Simulation summary

Al_Si substitution at the coincidence-site-lattice interface between tetragonal MoSi₂(110) and β-Si₃N₄(0001), most compressed Si site, solute density 1/0.53 nm⁻², coincidence cell 3:1, twist 29.9°, ε(Si₃N₄) = 3.1%, 2.8% by r²SCAN (remark: not checked against measurements; an idealized interface, with no sites tried inside the Si3N4) => E_seg vs. substitutional solute in bulk MoSi₂ (E_seg < 0: segregation favored) -0.08 eV
Sb substituting for Si at the coincidence interface of tetragonal MoSi2(110) with O-terminated α-quartz SiO2(0001), one solute atom per 1.59 nm², matched at 9:7 surface cells, rotated by 19°, SiO2 strained by 4.4% and 4% by RPBE (remark: not checked against measurements; an idealized interface, with no sites tried inside the SiO2; the partner has distorted) => segregation energy at the most stable site, relative to a substitutional site in bulk MoSi₂ (negative = favorable segregation) -1.79 eV
substitutional Si on Mo sites at the MoSi₂(110)/TaN(0001) interface (tetragonal MoSi₂, Ta-terminated WC-type TaN), most open Mo site occupied by an antisite, 1 antisite/0.71 nm², supercell of 4:9 surface cells, relative rotation 0.1°, strain in TaN 2.8% and 2.5% by r²SCAN (remark: not checked against measurements; an idealized interface, with no sites tried inside the TaN) => E_seg vs. substitutional solute in bulk MoSi₂ (E_seg < 0: segregation favored) -3.74 eV
Mn substituting on the Si site at the (211) twin interface in C11b-type MoSi₂, 0.85 nm² per solute atom by r²SCAN (remark: not checked against measurements) => segregation energy at the most stable site, relative to a substitutional site in bulk MoSi₂ (negative = favorable segregation) -1.44 eV
Si substituting for Mo at the coincidence interface of tetragonal MoSi2(110) with Si-terminated 3C-SiC(111), Mo-site antisite 2.8 Å from the interface, one per 0.71 nm², 4:9 cell match, 0.1° rotation, SiC strain -2% and -2.3% by r²SCAN (remark: not checked against measurements; an idealized interface, with no sites tried inside the SiC) => E_seg vs. substitutional solute in bulk MoSi₂ (E_seg < 0: segregation favored) -1.61 eV
Si-site C at the commensurate tetragonal MoSi₂(110)/TiN(111) heterointerface, N-terminated on the TiN side, solute occupying an Si site 1.2 Å from the interface plane, one per 0.71 nm², surface cells matched 4:9, rotated by 0.1°, TiN strained 0.9% and 0.6% by r²SCAN (remark: not checked against measurements; an idealized interface, with no sites tried inside the TiN) => E_seg vs. substitutional solute in bulk MoSi₂ (E_seg < 0: segregation favored) -1.46 eV
Si-site Cl substitution at the coincidence interface joining tetragonal MoSi₂(110) to N-terminated wurtzite AlN(0001̄), one impurity atom per 0.71 nm², near-coincidence match of 4:9 surface cells, in-plane rotation 0.1°, misfit accommodated by straining AlN -2.8% and -3.1% by RPBE (remark: not checked against measurements; an idealized interface, with no sites tried inside the AlN) => segregation energy at the most stable site, relative to a substitutional site in bulk MoSi₂ (negative = favorable segregation) -2.53 eV